interstitial F in amorphous InGaZnO4 of low density (5.24 g/cm³), at a site where it rests at charge -1 as a fluoride ion, with F bonded to Zn at 2.04 Å, In at 2.20 Å, Fermi level at the conduction band minimum, against ½F2 | HSE (remark: a learned potential made the glass; not checked against measurements; one site in one model) | defect formation energy E^f[X^q] for q = -1 -3.20 eV
NH* on Si-terminated TaSi$_2$(10-12) | r2SCAN+rVV10//rev-vdW-DF2 (remark: the same calculation in rev-vdW-DF2 missed its lab check; the surface itself rearranges) | formation energy relative to NH$_3$(g) and H$_2$(g) -1.13 eV
Ru(CH3C(O)CHC(CH2)O) adsorbed on Ru(10-15) | r2SCAN+rVV10//rev-vdW-DF2 (remark: the same calculation in rev-vdW-DF2 missed its lab check) | E$_{form}$ using solid Ru and CH$_4$, H$_2$O and H$_2$ gases as references 3.71 eV
substitutional Cl at the O site in a-InGaZnO with In:Ga:Zn = 5:1:3, at an O site originally bonded to In at 2.07 Å, Zn at 2.15 Å, In at 2.23 Å, In at 2.34 Å, Fermi level at the conduction band minimum, against ½Cl2 and ½O2 | HSE06 (relaxed in HSE06) (remark: a learned potential made the glass; not checked against measurements; one site in one model; may include the glass's own relaxation) | defect formation energy E^f[X^q] for q = +1 0.37 eV
Nb(CH3NCH2)(N(CH3)2)4 adsorbed on Si-terminated NbSi2(10-12) | rev-vdW-DF2 (remark: this method missed its lab check) | E$_{form}$ using solid Nb and CH$_4$, NH$_3$ and H$_2$ gases as references 7.58 eV
AlH(CH$_3$)* on Al-terminated θ-CuAl$_2$(001) precovered by CH$_3$* at 6.8 nm⁻², supercell area of 1.46 nm² | RPBE//rev-vdW-DF2 (remark: the same calculation in rev-vdW-DF2 missed its lab check on clean surfaces; the surface itself rearranges; the layer rearranges into a higher form than its reference, and a lower one may exist) | formation energy relative to Al(s) and CH$_4$(g) 1.30 eV | change in adsorbate binding energy from the clean surface (positive = weakened, negative = strengthened) 1.07 eV
O interstitial in an amorphous In-Ga mixed oxide (In:Ga = 3:1 by moles of metal), at a site where it rests at charge 0 as a peroxide ion, with O bonded to In at 2.11 Å, In at 2.13 Å, and O bonded to In at 2.12 Å, Ga at 2.14 Å, Fermi level at the conduction band minimum, against ½O2 | HISS (remark: a learned potential made the glass; not checked against measurements, and a related check on crystals missed; a single hole may be bound too weakly; one site in one model) | defect formation energy E^f[X^q] for q = -1 0.70 eV
Co(tmeda) adsorbed on Co/Si-terminated CoSi2(110), tmeda: tetramethylethylenediamine | r2SCAN+rVV10//rev-vdW-DF2 (remark: the same calculation in rev-vdW-DF2 missed its lab check) | E$_{form}$ using solid Co and CH$_4$, NH$_3$ and H$_2$ gases as references 4.20 eV
SiH$_3$SiH$_2$* on Si-terminated Mo$_5$Si$_3$(110) | r2SCAN+rVV10//rev-vdW-DF2 (remark: the same calculation in rev-vdW-DF2 missed its lab check) | formation energy relative to SiH$_4$(g) and H$_2$(g) -1.46 eV
substitutional F at the O site in a-InGaZnO with In:Ga:Zn = 1:4:1, O site, bond lengths before defect formation: 1.82 Å to Ga, 1.96 Å to Zn, 2.08 Å to In, ε$_F$ at CBM, vs. ½F$_2$ and ½O$_2$ | HSE (remark: a learned potential made the glass; not checked against measurements; one site in one model) | defect formation energy E^f[X^q] for q = +1 -0.41 eV | defect formation energy E^f[X^q] for q = -1 0.28 eV
F_i in a-In-Ga-Zn-O (In:Ga:Zn = 5:1:6), site occupied as fluoride at defect charge -1, F bound 2.12 Å from Zn and 2.12 Å from In, electron chemical potential at the CBM, ½F$_2$ reference state | DD-PBE0 (remark: a learned potential made the glass; not checked against measurements; one site in one model) | defect formation energy E^f[X^q] for q = -1 -3.14 eV
Ta(NH2)Cp2 adsorbed on N-terminated ε-TaN(10-11) | rev-vdW-DF2 (remark: this method missed its lab check) | E$_{form}$ using solid Ta and CH$_4$, NH$_3$ and H$_2$ gases as references 7.06 eV
Ti(C2H5)CpCl2 adsorbed on Al-terminated Al3Ti(110) | rev-vdW-DF2 (remark: this method missed its lab check; a bond is so stretched that an adsorbate may be little more than its pieces) | E$_{form}$ using solid Ti and CH$_4$, HCl and H$_2$ gases as references 2.60 eV
interstitial H in amorphous In-Ga-Zn oxide (In:Ga:Zn = 2:1:1), mean over sites, Fermi level at the conduction band minimum, against ½H2 | HISS (remark: a learned potential made the glass; not checked against measurements; some of its traps are shallow in r2SCAN, and may ionise in a larger cell) | defect formation energy E^f[X^q] for q = -1 0.55 eV
H(ads) on RuAl(100) (Al termination, CH$_3$ precoverage 5.6 nm⁻²), supercell area of 1.07 nm² | RPBE//rev-vdW-DF2 (remark: the same calculation in rev-vdW-DF2 missed its lab check on clean surfaces) | reaction energy of formation from gaseous H$_2$ -0.09 eV | change in adsorbate binding energy from the clean surface (positive = weakened, negative = strengthened) 0.07 eV
F interstitial in an amorphous In-Ga mixed oxide (In:Ga = 1:5 by moles of metal), site occupied as fluoride at defect charge -1, F bound 1.99 Å from Ga and 2.20 Å from In, electron chemical potential at the CBM, ½F$_2$ reference state | HISS (remark: a learned potential made the glass; not checked against measurements; one site in one model) | defect formation energy E^f[X^q] for q = -1 -4.15 eV
SiIOH adsorbed on Ru/Si-terminated CsCl-type RuSi(110) | rev-vdW-DF2 (remark: this method missed its lab check) | formation energy relative to H$_2$O(g), SiH$_4$(g), HI(g) and H$_2$(g) -2.73 eV
CHCHCHCHC(ads) on NiAl(110) with Al/Ni termination | rev-vdW-DF2 (remark: this method missed its lab check) | formation energy relative to CH$_4$(g) and H$_2$(g) 6.27 eV
Mo(C$_6$H$_6$) on CN-precovered Mo(110) (4.5 CN/nm²), supercell area of 1.12 nm² | r2SCAN+rVV10//rev-vdW-DF2 (remark: the same calculation in rev-vdW-DF2 missed its lab check on clean surfaces; the layer rearranges into a higher form than its reference, and a lower one may exist) | formation energy (reference species: Mo(s), CH$_4$(g), H$_2$(g)) 5.35 eV
a-Hf$_{0.5}$Zr$_{0.5}$O$_2$/a-SiO$_2$ interface with a nearby oxygen vacancy, in a-Hf$_{0.5}$Zr$_{0.5}$O$_2$ 5.6 Å from interface 1, at a site bound to 3 Zr, Fermi energy at the a-Hf$_{0.5}$Zr$_{0.5}$O$_2$ valence-band edge, against the isolated O$_2$ molecule | HSE (remark: one site in one model; not converged with the cell's size; not checked against measurements) | E^f (q = -1) 10.65 eV
interstitial O in amorphous In-Ga oxide (In:Ga = 2:1), at a site where it rests at charge 0 as a peroxide ion, with O bonded to In at 2.15 Å, In at 2.15 Å, and O bonded to Ga at 1.93 Å, In at 2.30 Å, Fermi level at the conduction band minimum, against ½O2 | HISS (remark: a learned potential made the glass; not checked against measurements, and a related check on crystals missed; one site in one model) | defect formation energy E^f[X^q] for q = 0 1.13 eV | defect formation energy E^f[X^q] for q = -2 -0.79 eV
CH$_3$C(C)CH$_2$ on W(110) | RPBE//rev-vdW-DF2 (remark: the same calculation in rev-vdW-DF2 missed its lab check) | formation energy relative to CH$_4$(g) and H$_2$(g) 3.46 eV
SiH3SiH adsorbed on Si-terminated tetragonal WSi2(112) | rev-vdW-DF2 (remark: this method missed its lab check) | formation energy relative to SiH$_4$(g) and H$_2$(g) -0.84 eV
CCCC on Rh(211) | RPBE//rev-vdW-DF2 (remark: the same calculation in rev-vdW-DF2 missed its lab check) | formation energy relative to CH$_4$(g) and H$_2$(g) 7.12 eV
substitutional Cl at the O site in a-InGaZnO with In:Ga:Zn = 1:1:4, O site with d(O–Ga) = 1.82 Å and d(O–Zn) = 1.90, 1.94 Å in the defect-free cell, ε$_F$ at CBM, μ = ½E(Cl$_2$) and ½E(O$_2$) | DD-PBE0 (remark: a learned potential made the glass; not checked against measurements; one site in one model) | defect formation energy E^f[X^q] for q = +1 2.04 eV | defect formation energy E^f[X^q] for q = -1 1.99 eV
Ir–(cyclic CCHCHCHCH) fragment on the Ir(211) surface | optB88-vdW//rev-vdW-DF2 (remark: the same calculation in rev-vdW-DF2 missed its lab check) | formation energy (reference species: Ir(s), CH$_4$(g), H$_2$(g)) 4.42 eV
CH$_3$N(CH$_3$)CH$_2$C(CH$_3$)(O)O on Cu(111) | rev-vdW-DF2 (remark: this method missed its lab check) | formation energy relative to CH$_4$(g), NH$_3$(g), H$_2$O(g) and H$_2$(g) 4.79 eV
CH$_3$O* on Si-terminated Mo$_3$Si(110) | rev-vdW-DF2 (remark: this method missed its lab check) | ΔE$_f$ (vs. CH$_4$(g), H$_2$O(g), H$_2$(g)) 0.21 eV
interstitial O$_2$ molecule in a-InZnO with In:Zn = 5:1, located by a void, where at net charge 0 it sits as triplet molecular O$_2$, one O free of metal bonds and the other forming a 2.46 Å In–O bond, electron chemical potential at the CBM, gaseous O$_2$ as reference state | HSE (remark: a learned potential made the glass; not checked against measurements, and a related check on crystals missed; without dispersion; one site in one model) | defect formation energy E^f[X^q] for q = 0 1.00 eV | defect formation energy E^f[X^q] for q = -1 0.46 eV | defect formation energy E^f[X^q] for q = -2 0.50 eV
COH* on Si-terminated NiSi$_2$(111) | r2SCAN+rVV10//rev-vdW-DF2 (remark: the same calculation in rev-vdW-DF2 missed its lab check) | ΔE$_f$ (vs. CH$_4$(g), H$_2$O(g), H$_2$(g)) 3.21 eV
a-HfO$_2$/a-InGa$_3$Zn$_2$O$_8$ interface with a nearby oxygen vacancy, at a depth of 1.4 Å in amorphous InGa$_3$Zn$_2$O$_8$ from interface 1, with 2 Ga and 1 Hf nearest neighbors, E$_F$ = E$_{VBM}$ of a-InGa$_3$Zn$_2$O$_8$, relative to molecular O$_2$ | r²SCAN (remark: one site in one model; includes a wider rearrangement of the stack; not converged with the cell's size; not checked against measurements) | E^f (q = 0) 3.03 eV
O vacancy near the interface of a-HfO$_2$ on ML MoS$_2$, interface 1, 3.1 Å into a-HfO$_2$, site CN = 3 (Hf), ε$_F$ at VBM of ML-MoS$_2$, μ set by the O$_2$ molecule | HISS (remark: one site in one model; a lower structure may be missing; not checked against measurements) | E^f (q = +2) 1.04 eV